SrZnO<sub>2</sub> (001) covered by RbLuS<sub>2</sub> (0001)
functional: r2SCAN+rVV10
interfacial work of separation: 0.33 J/m^2
minimum interfacial distance: 2.89 Å
interfacial dipole shift: -1.60 eV

Ag<sub>2</sub>BaGeS<sub>4</sub> (001) covered by LiZn (100)
functional: r2SCAN+rVV10
remark: this method failed a lab check: work of separation
interfacial work of separation: 0.90 J/m^2